Simulation summary

r²SCAN run on Na3BO3 in Cmc2_1 finished: static k value = 7